- bare TiN(100) versus amorphous SiO2 with 4.1 OH per nm², initial uptake of bis(cyclopentadienyl)dihydridomolybdenum after the inhibitor (dimethylamino)trimethylsilane (100 Pa; a full layer wherever it stays), precursor pressure of 10 Pa: transition-state theory on rev-vdW-DF2//r2SCAN+rVV10 (no better than guessing on published processes) (remark: this method missed its lab check on sticking probabilities; first steps on ideal surfaces, not a film's selectivity; one patch of a glass that a learned potential made; the slab has a lower form; this approach missed its lab check on selectivity; uptake on SiO2 is rough; uptake on TiN(100) may be too high) log₁₀(r(TiN(100))/r(SiO2)), T = 150 °C 41.6, log₁₀(r(TiN(100))/r(SiO2)), T = 250 °C 34.4